Q: What does r2SCAN give for NbWSe4 (C2/m) (+2% biaxial strain in the (100) plane, other dimensions held) (remark: doubtful)?
A: The density of states N(E) averaged over approximately E_F ± 0.4 eV is 0.430 states/eV per atom.